Calculations on AlNaK<sub>2</sub>As<sub>2</sub> in Ibam with r2SCAN and r2SCAN+rVV10 yield a static dielectric constant ε<sub>0</sub> of 10.1.